oxygen vacancy (V_O) close to the interface between amorphous HfO2 and amorphous InGa3Zn2O8, 2.5 Å from interface 1 on the amorphous InGa3Zn2O8 side | r²SCAN (remark: one site in one model; one charge is only metastable; the glass itself may hold the carrier; includes a wider rearrangement of the stack; a lower structure may be missing; the same calculation in HSE06 missed its lab check) | ε(+2/+1) − E_VBM, a-InGa3Zn2O8: 2.27 eV | ε(+2/0) − E_VBM, a-InGa3Zn2O8: 1.86 eV
an O vacancy with added H near the interface of amorphous Al2O3 on amorphous InGa3Zn2O8, 1.1 Å into the amorphous InGa3Zn2O8 from interface 1 | r²SCAN (remark: one site in one model; one charge is only metastable; the passivant doesn't stay bonded at the defect; includes a wider rearrangement of the stack; an unsure charge correction; the same calculation in HSE06 missed its lab check) | ε(+3/+2) − E_VBM, a-InGa3Zn2O8: 3.11 eV